optB88-vdW//rev-vdW-DF2 run on CH3C(CH2)C(CH2)CH2* + O* → CH3C(CH)C(CH2)CH2* + OH* step on the (10-15) surface of Ru (remark: not checked against measurements) finished: reaction energy for separately adsorbed reactants and products = 0.30 eV
r2SCAN+rVV10//rev-vdW-DF2 run on the reaction BH* → B* + H* on Mo(111) (remark: not checked against measurements) finished: reaction energy for separately adsorbed reactants and products = -0.05 eV
r2SCAN+rVV10 run on amorphous SiO2 surface bearing 4.1 OH groups per nm², reaction O-H* + O-SiH2(NEt2)* → (O)2SiH2* + HNEt2 (later ligand exchange; following O-H* + SiH2(NEt2)2 → O-SiH2(NEt2)* + HNEt2; the grafted Si is bonded to one O of the surface), slab model with a 1.45 nm² lateral cell (remark: not checked against measurements; may be largely strain; one patch of a glass that a learned potential made) finished: reaction energy ΔE_r to the isolated products = 0.17 eV, ΔE_rxn (adsorbed products, before desorption) = -0.39 eV, desorption energy of the gaseous product = 0.56 eV